Computed values

| formula | space group | case | functional | average volume per atom [A^3/atom] |
|---|---|---|---|---|
| TiSn2S3Se3 | R3, No. 146 | -2% strain applied along the [11-20] axis | rev-vdW-DF2 | 23.6 |
| CsRb3Na2Li2Te4 | Fmm2, No. 42 | - | HSE06 | 36.1 |